Computed values

The (11-20) surface of Rb2MgFeH6 [P-3m1] (6.0 Å film) was studied in r2SCAN meta-GGA, where its EA equals 1.19 eV. Within DFT-LDA, the (100) orthorhombic ordered Mg0.5Zn0.5O surface [Pmma] (19.1 Å thin film) is found to have an EA of 3.14 eV. A Sn dopant on an Al site (Sn_Al) in a sheet of AlCl3 (1 in every 8 substituted) was studied in HISS, where its EA equals 5.10 eV. Within rVV10, a nanosheet of monoclinic As2O3 [C2] (layer count 1) is found to have an EA of 2.25 eV. the (100) monoclinic Ba2PdPH surface [P2_1/m] (13.0 Å thin film) was studied in N12-SX, where its EA equals 1.10 eV. A nanosheet of hexagonal VSe2 [P-6m2] (layer count 1) was studied in optB88-vdW, where its EA equals 5.53 eV. A nanosheet of monoclinic ordered W0.75Mo0.25S2 [Pm] (layer count 1) was studied in HSE06+D3(BJ), where its EA equals 3.90 eV. Within HSE06 hybrid DFT, the (001) orthorhombic CaZnSn surface [Pnma] (4.0 Å thin film) is found to have an EA of 2.22 eV.